DFT results

Task: estimate the DFT (r2SCAN) result for interstitial H in amorphous In-Ga oxide (In:Ga = 2:1) (charge -1, as a hydroxyl whose O is bonded to Ga at 1.83 Å, In at 2.16 Å, with the next O 2.02 Å from H) (remark: a learned potential made the glass; this method's wavenumbers just missed their lab check).
Answer: harmonic O-H stretching frequency 3484 cm-1, O–H distance 0.979 angstrom and Bader charge of H 0.62 e

Q: What does rev-vdW-DF2//r2SCAN+rVV10 give for adsorbed NH3 on amorphous Al2O3 at an OH coverage of 7.2 groups per nm² (molecular adsorbate, areal density 0.90 nm⁻²) (remark: not checked against measurements; one small patch, and a learned potential made the glass; the surface is metastable, as it has a lower form)?
A: The adsorption energy E_ads (negative = exothermic) is -1.14 eV.

Task: estimate the hybrid DFT (HSE06) result for the Mg_{Al}-Vac_{Al} complex in 2H-aluminum nitride (lowest formation energy configuration for each q) (remark: the pair may not be bound; not checked against measurements).
Answer: ΔE^f (q = -2, EF = Ev, hydrostatic, ΔV/V0 = -1.5%) 184 meV, ΔE^f (q = -2, EF = Ev, hydrostatic, ΔV/V0 = +1.5%) -200 meV, strain-induced shift in formation energy under -2% in-plane biaxial strain on (001), q = -2, EF = E_VBM 806 meV, strain-induced shift in formation energy under +2% in-plane biaxial strain on (001), q = -2, EF = E_VBM -960 meV, formation energy at -1% strain under [100] uniaxial stress relative to the unstrained crystal, charge state -2, energetically most favourable orientation, Fermi level at the valence band maximum 145 meV and formation energy at +1% strain under [100] uniaxial stress relative to the unstrained crystal, charge state -2, energetically most favourable orientation, Fermi level at the valence band maximum -192 meV

Task: estimate the transition-state theory with Eckart tunneling on PW6B95-D3(BJ)//ωB97X-D3(BJ) result for vapor-phase H2O addition to CrO2Cl2 producing CrO(OH)2Cl2 (remark: not checked against measurements; may be far slower at low pressure).
Answer: base-10 logarithm of the limiting high-pressure rate constant k∞ in cm³ molecule⁻¹ s⁻¹ at 100 °C -32.2, base-10 logarithm of the limiting high-pressure rate constant k∞ in cm³ molecule⁻¹ s⁻¹ at 200 °C -28.4, base-10 logarithm of the limiting high-pressure rate constant k∞ in cm³ molecule⁻¹ s⁻¹ at 300 °C -25.8 and base-10 logarithm of the limiting high-pressure rate constant k∞ in cm³ molecule⁻¹ s⁻¹ at 400 °C -24.0

Task: estimate the LAK on r2SCAN geometries result for a Ga atom (bonded to 4 O at 1.84 to 1.93 Å) in amorphous In-Ga oxide (In:Ga = 3:1) (defect-free, quenched sample 3) (remark: such values missed their lab check; a learned potential made the glass).
Answer: ⁷¹Ga C_Q -21.0 MHz

Task: estimate the DFT (r2SCAN) result for Ca_{i} in silicon-I (lowest formation energy configuration for each q).
Answer: trace of the relaxation volume tensor for q = +1, EF at the VBM 21.8 Å3, relaxation volume for q = +1, EF at the CBM 19.0 Å3, strain derivative of the defect formation energy, dE_f/dε, for biaxial tension in the (001) plane, q = +1, EF at the VBM -167 meV/%, strain derivative of the defect formation energy for uniaxial stress along [110] (tensile strain positive), charge state +1, EF at the VBM, minimum over defect orientations -80 meV/% and max. dE_f/dε over orientations (uniaxial stress ∥ [110], tensile ε > 0, q = +1, EF = E_VBM) -77 meV/%

Task: estimate the r2SCAN-D4//ωB97X-D3(BJ) result for the reaction AlCl2(AsH3)(g) → AlCl(AsH3)(g) + Cl(g) (remark: not checked against measurements).
Answer: D_0 3.68 eV

Q: What does hybrid DFT (HSE06) give for Cl interstitial migration in diamond (carbon) (path: the lowest for long-range travel, charge -1) (remark: a change of spin could lower the barrier; the same calculation in r2SCAN missed its lab check)?
A: The lowest principal value of the migration dipole tensor, P_saddle − ⟨P_ground⟩ with the ground state averaged over its orientations (positive when it dilates the lattice) is -19.4 eV, the middle eigenvalue of ΔP = P_saddle − ⟨P_ground state⟩, with ⟨ ⟩ the average over orientations (positive for lattice expansion) is 14.2 eV and the highest principal value of the activation elastic dipole tensor (saddle point minus orientation-averaged ground state, positive for expansion) is 16.9 eV.

Q: What does RPBE//rev-vdW-DF2 give for CH3OH* dissociation to CH2OH* + H* on F/Ir(111) with 3.9 F atoms/nm² (lateral cell area: 1.03 nm²) (remark: not checked against measurements)?
A: The ΔE of reaction with adsorbates at infinite separation is 0.20 eV.

Q: What does rev-vdW-DF2 on r2SCAN+rVV10 geometries give for one Xe atom in CH2-bridged OSG (SiCOH) with CH2 at 25% of the bridging sites (modeled as Si32C16O48H32) (at the bottleneck of one simulation cell, in a ring of 10 Si, 3 C and 7 O atoms, centered 1.27 Å from the nearest atom of the unperturbed glass, shortest contact Xe–H 2.57 Å) (remark: not checked against measurements; the glass is a bond-switching model)?
A: The percolation barrier for permeation through the glass, measured from the free gas is 2.08 eV and the diffusion barrier (highest point on the lowest-barrier path through the glass, relative to the lowest-energy site) is 2.46 eV.

Task: estimate the r2SCAN+rVV10 result for a metal-ferroelectric-metal stack of (001)-oriented P4mm PbTiO3 and Pt(001) electrodes at zero bias (21 cation planes thick, ending in PbO, fcc Pt strained to fit the film, abrupt single-domain model, planes counted from the interface that the polarization points away from) (remark: not checked against measurements).
Answer: average Bader charge of the cations in cation plane 7 1.43 e, average Bader charge of the cations in cation plane 8 2.29 e, average Bader charge of the cations in cation plane 9 1.43 e, average Bader charge of the cations in cation plane 10 2.29 e, average Bader charge of the cations in cation plane 11 1.43 e and average Bader charge of the cations in cation plane 12 2.29 e

Task: estimate the optB86b-vdW on r2SCAN geometries result for Ag_{i} in tetragonal dititanium nitride (P42/mnm) (remark: not checked against measurements).
Answer: solution energy of Ag relative to bulk Ag 5.16 eV

Q: What does ωB97M-V//ωB97X-D3(BJ) give for the gas-phase dissociative electron attachment e⁻ + InH2(OH2) → InH2⁻ + H2O (remark: not checked against measurements)?
A: The 0 K thermochemical threshold energy is -1.01 eV.

Q: What does r2SCAN ΔSCF give for a Ga atom (with a share of the trapped electrons; neighbours O at 1.83, 1.93 and 2.08 Å; nearest metal In at 2.61 Å; 4.43 Å from the defect) at interstitial H (charge -1; as a hydroxyl; nearest metals Ga at 2.3 Å, In at 2.6 Å, In at 2.7 Å, Ga at 2.7 Å and In at 2.9 Å) in amorphous In-Ga-Zn-O (In:Ga:Zn = 2:2:1) (remark: not checked against measurements; a learned potential made the glass; the structure isn't a minimum in HSE06; metals trap two of the electrons, and in HSE06 such forms are almost never as stable as charge +1; without the cell's charged background, about 0.2 eV higher per unit of positive charge)?
A: The gallium 2p core-level binding energy minus its mean value in the film without defects is -0.42 eV.

Q: What does DFT (r2SCAN) give for an O atom (bonded to 3 In; 3.03 Å from the defect) at an O vacancy (charge +2; the missing O was bonded to 3 In and 1 Zn; nearest metals Zn at 2.1 Å, In at 2.2 Å, In at 2.3 Å, In at 2.3 Å and Ga at 3.4 Å) in amorphous In-Ga-Zn-O (In:Ga:Zn = 10:1:1) (remark: such values missed their lab check; a learned potential made the glass)?
A: The C_Q(¹⁷O) is 5.62 MHz and the quadrupole asymmetry parameter η is 0.54.

Q: What does r2SCAN + T-matrix and Boltzmann transport give for Ta on Hf's site in monoclinic HfO2 (P21/c) (charge +1, no free-carrier scattering, 1e20 defects/cm³) (remark: this method missed its lab check on dopants that give free carriers; the defect's scattering is probably a little low; the change in the bonds probably reaches beyond the atoms calculated; the host's anharmonic force constants fit less well than usual)?
A: The defect contribution to the mean phonon scattering rate at 1.5 THz is 0.19 ns⁻¹, the defect contribution to the mean phonon scattering rate at 2 THz is 0.69 ns⁻¹, the defect contribution to the mean phonon scattering rate at 3 THz is 4.7 ns⁻¹, the defect contribution to the mean phonon scattering rate at 4 THz is 9.9 ns⁻¹, the defect contribution to the mean phonon scattering rate at 6 THz is 14 ns⁻¹ and the defect contribution to the mean phonon scattering rate at 8 THz is 28 ns⁻¹.